Relaxed structures from a DFT study of SiF3N(CH3)2 adsorbed on Si/Ti-terminated Ti5Si3(0001)

They can include metastable forms and reference structures, such as a clean host or a free molecule. Learned potentials proposed many of the starting structures, and made any amorphous part.

A slab (C2F3H6NSi37Ti54, net moment 0.2 μB), relaxed in rev-vdW-DF2 with the first 48 atoms held:
103
Lattice="12.894 0 0 -6.447 11.1665 0 0 0 27.5" pbc="T T F"
Si 6.447 0.807 6
Si 2.525 1.458 6
Si 10.369 1.458 6
Ti 0 1.858 6
Ti 4.838 2.793 6
Ti 8.056 2.793 6
Si 0 4.529 6
Si 3.922 5.18 6
Si 8.972 5.18 6
Ti 6.447 5.58 6
Ti -1.609 6.515 6
Ti 1.609 6.515 6
Si 6.447 8.251 6
Si -2.525 8.902 6
Si 2.525 8.902 6
Ti 0 9.303 6
Ti -4.838 10.237 6
Ti 4.838 10.237 6
Ti 4.298 0 7.276
Ti 8.596 0 7.276
Ti -2.149 3.722 7.276
Ti 2.149 3.722 7.276
Ti -4.298 7.444 7.276
Ti 4.298 7.444 7.276
Ti 1.609 0.929 8.552
Ti 11.285 0.929 8.552
Ti 6.447 1.864 8.552
Si 3.922 2.264 8.552
Si 8.972 2.264 8.552
Si 0 2.915 8.552
Ti 4.838 4.651 8.552
Ti 8.056 4.651 8.552
Ti 0 5.586 8.552
Si -2.525 5.987 8.552
Si 2.525 5.987 8.552
Si 6.447 6.637 8.552
Ti -1.609 8.373 8.552
Ti 1.609 8.373 8.552
Ti 6.447 9.308 8.552
Si -3.922 9.709 8.552
Si 3.922 9.709 8.552
Si 0 10.36 8.552
Ti 4.298 0 9.829
Ti 8.596 0 9.829
Ti -2.149 3.722 9.829
Ti 2.149 3.722 9.829
Ti -4.298 7.444 9.829
Ti 4.298 7.444 9.829
Ti 4.879 2.814 11.02
Ti 6.45 5.534 11.02
Si 6.447 0.769 11.142
Si 2.576 1.49 11.128
Si 10.34 1.475 11.114
Ti 0.007 1.828 11.085
Ti 8.039 2.803 11.055
Si -0.001 4.503 11.078
Si 9.005 5.199 11.142
Ti -1.574 6.533 11.069
Ti 1.581 6.532 11.087
Si 6.445 8.191 11.128
Si -2.542 8.912 11.065
Si 2.546 8.916 11.078
Ti 0.002 9.263 11.069
Ti 4.868 10.246 11.085
Ti -4.863 10.252 11.095
Si 3.897 5.194 11.156
Ti -2.115 3.734 12.538
Ti 2.104 3.763 12.534
Ti -4.247 7.483 12.522
Ti 4.24 7.463 12.534
Ti -2.157 11.103 12.522
Ti 2.155 11.131 12.538
Ti 1.61 0.927 13.483
Ti 11.296 0.923 13.478
Si 3.901 2.259 13.465
Ti -0.008 5.556 13.474
Si 6.441 6.659 13.465
Ti -1.619 8.379 13.459
Ti 1.631 8.395 13.474
Ti 6.449 9.309 13.483
Ti 6.455 1.929 13.583
Si 8.993 2.252 13.596
Ti 8.004 4.612 13.583
Si -2.489 6.006 13.644
Si 0.001 10.319 13.644
Si 0.001 2.868 13.71
Ti 4.855 4.642 13.7
Si 2.481 6.012 13.694
Si -3.963 9.732 13.733
Si 3.963 9.732 13.71
F 6.104 1.884 15.61
F 7.868 4.939 15.611
Si 6.703 3.575 15.67
N 5.142 4.476 15.943
H 3.969 2.706 16.211
H 6.089 6.377 16.211
H 3.126 4.237 16.56
H 4.341 6.342 16.558
C 4.084 3.702 16.651
C 5.283 5.779 16.65
F 7.298 3.231 17.139
H 4.341 3.597 17.718
H 5.501 5.609 17.718

A slab (C2F3H6NSi37Ti54, net moment 0.2 μB), relaxed in rev-vdW-DF2 with the first 48 atoms held:
103
Lattice="12.894 0 0 -6.447 11.1665 0 0 0 27.5" pbc="T T F"
Si 6.447 0.807 6
Si 2.525 1.458 6
Si 10.369 1.458 6
Ti 0 1.858 6
Ti 4.838 2.793 6
Ti 8.056 2.793 6
Si 0 4.529 6
Si 3.922 5.18 6
Si 8.972 5.18 6
Ti 6.447 5.58 6
Ti -1.609 6.515 6
Ti 1.609 6.515 6
Si 6.447 8.251 6
Si -2.525 8.902 6
Si 2.525 8.902 6
Ti 0 9.303 6
Ti -4.838 10.237 6
Ti 4.838 10.237 6
Ti 4.298 0 7.276
Ti 8.596 0 7.276
Ti -2.149 3.722 7.276
Ti 2.149 3.722 7.276
Ti -4.298 7.444 7.276
Ti 4.298 7.444 7.276
Ti 1.609 0.929 8.552
Ti 11.285 0.929 8.552
Ti 6.447 1.864 8.552
Si 3.922 2.264 8.552
Si 8.972 2.264 8.552
Si 0 2.915 8.552
Ti 4.838 4.651 8.552
Ti 8.056 4.651 8.552
Ti 0 5.586 8.552
Si -2.525 5.987 8.552
Si 2.525 5.987 8.552
Si 6.447 6.637 8.552
Ti -1.609 8.373 8.552
Ti 1.609 8.373 8.552
Ti 6.447 9.308 8.552
Si -3.922 9.709 8.552
Si 3.922 9.709 8.552
Si 0 10.36 8.552
Ti 4.298 0 9.829
Ti 8.596 0 9.829
Ti -2.149 3.722 9.829
Ti 2.149 3.722 9.829
Ti -4.298 7.444 9.829
Ti 4.298 7.444 9.829
Ti 8.016 2.813 11.021
Ti 6.443 5.535 11.021
Si 6.447 0.769 11.142
Si 2.554 1.474 11.114
Si 10.318 1.49 11.128
Ti -0.008 1.828 11.084
Ti 4.856 2.804 11.055
Si 0.001 4.503 11.078
Si 3.888 5.2 11.143
Ti -1.583 6.531 11.089
Ti 1.572 6.534 11.068
Si 6.449 8.191 11.128
Si -2.548 8.917 11.078
Si 2.541 8.912 11.065
Ti -0.003 9.263 11.069
Ti -4.868 10.246 11.083
Ti 4.863 10.252 11.097
Si 8.995 5.193 11.154
Ti 2.115 3.733 12.538
Ti -2.106 3.765 12.534
Ti -4.24 7.46 12.534
Ti 4.247 7.485 12.523
Ti -2.155 11.132 12.537
Ti 2.158 11.103 12.523
Ti 1.596 0.921 13.477
Ti 11.282 0.928 13.484
Si 8.993 2.26 13.467
Ti 0.008 5.556 13.474
Si 6.452 6.659 13.466
Ti -1.631 8.395 13.474
Ti 1.619 8.379 13.459
Ti 6.446 9.309 13.483
Ti 6.439 1.929 13.582
Si 3.9 2.252 13.596
Ti 4.887 4.613 13.582
Si 2.49 6.006 13.641
Si -0.001 10.32 13.643
Si -0.001 2.868 13.709
Ti 8.038 4.642 13.701
Si -2.48 6.013 13.699
Si -3.963 9.731 13.707
Si 3.963 9.733 13.734
F 6.787 1.883 15.61
F 5.02 4.938 15.608
Si 6.187 3.574 15.669
N 7.747 4.478 15.945
H 8.919 2.708 16.216
H 6.795 6.376 16.216
H 9.761 4.239 16.57
H 8.542 6.343 16.574
C 8.802 3.704 16.656
C 7.6 5.778 16.657
F 5.592 3.231 17.137
H 8.541 3.599 17.723
H 7.376 5.603 17.723

A slab (C2F3H6NSi37Ti54, net moment 2.8 μB), relaxed in rev-vdW-DF2 with the first 48 atoms held:
103
Lattice="12.894 0 0 -6.447 11.1665 0 0 0 27.5" pbc="T T F"
Si 6.447 0.807 6
Si 2.525 1.458 6
Si 10.369 1.458 6
Ti 0 1.858 6
Ti 4.838 2.793 6
Ti 8.056 2.793 6
Si 0 4.529 6
Si 3.922 5.18 6
Si 8.972 5.18 6
Ti 6.447 5.58 6
Ti -1.609 6.515 6
Ti 1.609 6.515 6
Si 6.447 8.251 6
Si -2.525 8.902 6
Si 2.525 8.902 6
Ti 0 9.303 6
Ti -4.838 10.237 6
Ti 4.838 10.237 6
Ti 4.298 0 7.276
Ti 8.596 0 7.276
Ti -2.149 3.722 7.276
Ti 2.149 3.722 7.276
Ti -4.298 7.444 7.276
Ti 4.298 7.444 7.276
Ti 1.609 0.929 8.552
Ti 11.285 0.929 8.552
Ti 6.447 1.864 8.552
Si 3.922 2.264 8.552
Si 8.972 2.264 8.552
Si 0 2.915 8.552
Ti 4.838 4.651 8.552
Ti 8.056 4.651 8.552
Ti 0 5.586 8.552
Si -2.525 5.987 8.552
Si 2.525 5.987 8.552
Si 6.447 6.637 8.552
Ti -1.609 8.373 8.552
Ti 1.609 8.373 8.552
Ti 6.447 9.308 8.552
Si -3.922 9.709 8.552
Si 3.922 9.709 8.552
Si 0 10.36 8.552
Ti 4.298 0 9.829
Ti 8.596 0 9.829
Ti -2.149 3.722 9.829
Ti 2.149 3.722 9.829
Ti -4.298 7.444 9.829
Ti 4.298 7.444 9.829
Ti -0.001 1.811 11.028
Ti -4.877 10.26 11.027
Si 6.448 0.78 11.078
Si 10.336 1.478 11.137
Ti 4.866 2.81 11.085
Ti 8.02 2.812 11.068
Si 0.003 4.468 11.132
Si 3.899 5.195 11.079
Si 8.988 5.19 11.065
Ti 6.444 5.542 11.069
Ti -1.584 6.53 11.097
Ti 1.579 6.524 11.082
Si 6.448 8.214 11.134
Si -2.576 8.935 11.131
Si 2.553 8.918 11.112
Ti -0.007 9.271 11.083
Ti 4.853 10.247 11.055
Si 2.551 1.473 11.159
Ti 4.342 0.041 12.537
Ti 8.563 0.011 12.538
Ti 2.207 3.739 12.537
Ti 10.693 3.764 12.521
Ti 4.293 7.411 12.537
Ti 8.605 7.381 12.521
Ti 6.454 1.837 13.474
Si 0.006 2.951 13.475
Ti 4.82 4.67 13.472
Ti 8.063 4.656 13.459
Ti 0 5.586 13.49
Ti -1.614 8.375 13.492
Ti 1.596 8.366 13.473
Si -3.891 9.699 13.477
Ti 11.339 0.888 13.561
Si 8.937 2.284 13.642
Si 6.446 6.599 13.643
Ti 6.437 9.382 13.55
Si 3.896 9.694 13.603
Ti 1.589 0.918 13.664
Si 3.964 2.288 13.694
Si -2.484 6.011 13.733
Si 2.486 6.011 13.706
Si 0.001 10.313 13.707
F 11.518 1.266 15.568
F 6.844 9.333 15.575
Si 6.072 10.937 15.683
F 1.095 0.649 15.818
H 5.484 8.473 17.061
N 5.449 10.59 17.243
C 5.169 9.254 17.759
H 11.71 1.45 17.855
H 4.085 9.134 17.941
H 10.239 0.468 18.097
C 11.345 0.452 18.122
H 5.69 9.091 18.72
H 11.657 0.243 19.159
